PF on the Mo/Si-terminated (110) surface of tetragonal MoSi₂ was studied in rev-vdW-DF2, where its minimum adsorbate–surface P–Si distance equals 2.22 angstrom, its minimum adsorbate–surface P–Mo distance equals 2.73 angstrom and its d_F–P of the adsorbed species equals 1.63 angstrom.